Crystal  Symmetry  Theory  Result  experiment
K2SrBe2F8  R-3m  DFT (r2SCAN)  K 3p PDOS per atom integrated over occupied states 6.0; occupied K 3p band centre relative to the VBM -9.06 eV; F 2p PDOS per atom integrated over occupied states 5.7; occupied F 2p band centre relative to the VBM -1.22 eV  -
monoclinic ruthenium iridium telluride (RuIrTe4)  P21/c, monoclinic  DFT (r2SCAN)  mean atomic volume 22 Å³/atom  -
rhombohedral La-Ni-Pt compound LaNi2Pt  R-3m, rhombohedral  DFT (r2SCAN)  mean net atomic charge of La from Bader analysis 1.39 e; mean net atomic charge of Ni from Bader analysis -0.23 e; mean net atomic charge of Pt from Bader analysis -0.94 e  -
Y6PtAs2Te3  C2/m  r2SCAN+rVV10  ρλ product along the least favorable axis 48.0 ×10⁻¹⁶ Ω m²  -
Y4Bi2AsSe  P2/m  r2SCAN+rVV10  mean Y Bader volume 16.6 Å³; mean Bi Bader volume 42.0 Å³; mean As Bader volume 35.4 Å³; mean Se Bader volume 33.7 Å³  -
YNi(SO4)(OH)3  Pnma  r2SCAN+U  mean net atomic charge of Y from Bader analysis 2.34 e; mean net atomic charge of Ni from Bader analysis 1.38 e; mean net atomic charge of H from Bader analysis 0.61 e; mean net atomic charge of S from Bader analysis 4.09 e; mean net atomic charge of O from Bader analysis -1.38 e  -
Sc2ZrGa2  P4/mbm  DFT (r2SCAN)  volume scaling exponent of the magnetic moment 1.40; modulus of hydrostatic compression 87.4 GPa  -
orthorhombic lithium scandium hafnium sulfide (LiScHfS4)  Imma, orthorhombic  DFT (r2SCAN)  electron effective mass along a 0.35 m_0; me* along b 0.56 m_0; effective mass of electrons along the crystallographic c axis 0.82 m_0  -
CsSr2TaO5  Immm  DFT (r2SCAN)  energy separation between the two highest valence bands 0.09 eV  -
monoclinic V-Cr-Ga compound V4CrGa  C2/m, monoclinic  DFT (r2SCAN)  mean atomic volume 13 Å³/atom  -
orthorhombic W-Pd-Pt compound WPdPt4  Pmmm, orthorhombic  DFT (r2SCAN)  unscreened Drude plasma energy 5.35 eV; minimum unscreened ħω_p over polarizations 3.26 eV; plasmonic figure of merit −ε′/ε″ at 633 nm 0.24; percentage of solar radiation absorbed by an opaque slab 30 %; visible light transmittance of a 10 nm film 11 %; width of the hyperbolic frequency range 0.00 eV  -
tetragonal PbS (lead sulfide)  I4/mmm, tetragonal  r2SCAN+rVV10 shifted to the HSE06 gap  long-wavelength refractive index 3.19; ion-clamped dielectric constant 10.2; refractive index at 589 nm 4.02; Δn(λ → ∞) 0.434; birefringence value (Δn) at λ = 589 nm 0.827; direct-transition absorption onset at α = 1 × 10⁴ cm⁻¹ 2.03 eV  PbS (Fm-3m): refractive index = 3.91, electronic permittivity = 17.2 (298 K)